Q: What does WC give for RhCoAl2 intermetallic (P4/mmm, No. 123) (remark: doubtful: it includes the strain energy of another functional's geometry)?
A: The enthalpy of formation is -0.83 eV/atom.